| Crystal | Symmetry | Method | Remark | Excess enthalpy over a mechanical mixture of I-42d ZnCdTe$_2$ and I-42d HgCdTe$_2$ [meV per atom] |
|---|---|---|---|---|
| ZnHgCd$_2$Te$_4$ | C2 | PBE | doubtful: it includes the strain energy of another functional's geometry | 2.647 |